Simulation summary

r2SCAN run on CaLa6Au3 (P63mc) finished: energy of formation = -0.55 eV/atom
HSE06 run on orthorhombic Cs2Se (#62) finished: calculated band gap = 2.89 eV
PBE run on orthorhombic Co3FeSc2P2 (#38) finished: volume = 13.5 Å³/atom
r2SCAN+rVV10 run on monoclinic AlMn3TlO8 (#8) finished: density = 6.43 g/cm³, energy above competing phases = -32 meV/atom, cohesive energy = 5.24 eV/atom